At the r2SCANh level, HfPbLa$_2$O$_6$ [R$\bar{3}$] shows a calculated band gap of 3.52 eV.
At the r2SCAN+D3(BJ) level, NbF$_5$ [I4/m] (on the lattice of BiF5) shows a calculated band gap of 5.11 eV.